DFT results

compound  functional  remark  E(step foot) − E(terrace) [eV]
a single W adatom at a B step (with a triangular microfacet) of Ir(111)  GGA-PBEsol  the adatom is metastable, as it's lower once it enters or rearranges the surface  -1.129
a single Ti adatom at a close-packed step of Ta(110)  RPBE  functionals disagree on its spin  -0.899
isolated Sb atom adsorbed at the B-type ledge of Al(111) (triangular microfacet geometry)  r²SCAN+rVV10  -  -0.346
isolated Zn atom adsorbed at the B-type ledge of Hf(0001) (triangular microfacet geometry)  GGA-PBEsol  -  -0.433